PET-OMAD-S (machine-learned potential) predicts that Co4GeSi3 (R3) (at 3 GPa) has a volume of 10.7 Å3/atom. PBEsol predicts that Cd4Pb2S5Se (P3m1, trigonal) (remark: doubtful) has an average high-frequency dielectric constant of 7.184 and a static refractive index n(0) averaged over directions of 2.680. PBE predicts that HgS2SeZn2 (P3m1, trigonal) has a CBM effective mass of 0.08 mₑ. PBE gives InN5Sc4 (C2/m, monoclinic) a volume of 11.8 Å3/atom. SevenNet-l3i5 (machine-learned potential) gives La2O6SiZn (P4/mmm, tetragonal) a B_0 of 182 GPa. PBEsol predicts that Ga6PAs5 (P3m1) (-2.4% biaxial strain in the (10-10) plane) has a volume of 21.5 Å3/atom. PBE+D4 gives H2La (P4_2/mnm, tetragonal) a density of states within about 0.2 eV of the Fermi energy of 0.470 states/eV per atom and an energy difference ΔE with respect to the fluorite structure of 254.5 meV atom⁻¹. SevenNet-0 (machine-learned potential) predicts that BiLa2O6Sc (R3, rhombohedral) has a volume of 15.8 Å3/atom. RPBE predicts that AsHf (Fm-3m, cubic) has a B_0 of 121 GPa. r2SCAN predicts that Cs3I12In2Li2Rb (R3m, rhombohedral) has a CBM effective mass of 0.48 mₑ. WC predicts that HfPSbTi (P-6m2, hexagonal) (5% unlike-species pairs, P3m1 ordering) (remark: doubtful: it includes the strain energy of another functional's geometry) has an energy relative to the P63mc ordering of 8.058 meV atom⁻¹. MACE-MPA-0 (machine-learned potential) predicts that CdF4Sr (R-3m, rhombohedral) (P = 4 GPa) has a volume of 14.6 Å3/atom. PBE+D3(BJ) predicts that S2Se2VW (P3m1, trigonal) has a formation energy per atom of -0.78 eV/atom. PBE0@PBE predicts that Al2LaLuO6 (P-3m1, trigonal) has a calculated E_gap of 5.81 eV. PBE+rVV10L gives HfS4Sn (Imma, orthorhombic) (remark: doubtful) a direction-averaged hole mass m_h (harmonic mean) of 0.742 mₑ. PET-MAD-S 1.6 (machine-learned potential) predicts that C2SbTa (P3m1, trigonal) has a volume of 17.0 Å3/atom.